DFT results

According to transition-state theory on optB88-vdW//r²SCAN+rVV10 (no better than guessing on published processes), the initial uptake of MoO2Cl2 after the inhibitor pyridine (100 Pa; a full layer wherever it stays) on bare Mo(110) versus hydroxylated monoclinic ZrO2(-111), with 4.5 bridging OH per nm² (precursor at 10 Pa) (remark: r2SCAN+rVV10 missed its lab check on sticking probabilities; first steps on ideal surfaces, not a film's selectivity; this approach missed its lab check on selectivity; uptake on Mo(110) is rough; uptake on ZrO2 may be too high) has a log10 of the Mo(110)/ZrO2 uptake rate ratio at 250 °C of -3.1, a log10 of the Mo(110)/ZrO2 uptake rate ratio at 400 °C of -3.5 and a log10 of the Mo(110)/ZrO2 uptake rate ratio at 550 °C of -3.7.